Calculated properties

| Crystal | Space group | Case | Theory | Result |
|---|---|---|---|---|
| Pca2_1 ZrO$_2$:(Al,Ce) with 6.25% Al and 3.12% Ce on the cation sublattice and 1.56% charge-compensating V_O on the O sublattice | - | fully relaxed, single Zr$_{29}$Al$_2$CeO$_{63}$ SQS | r²SCAN | mean static dielectric constant at fixed strain 27.7; long-axis (a) static dielectric constant, strain-clamped 22.1; b-axis static k value at fixed strain 29.0; static relative permittivity ε$_r$ along the polar c-axis at constant strain 32.1 |
| Ni3Si | Pm-3m | interstitial O, most stable site, O next to 1 Si and 3 Ni | r²SCAN | q$_{Bader}$(O) -1.30 e; V$_{Bader}$(O) 8.0 Å³ |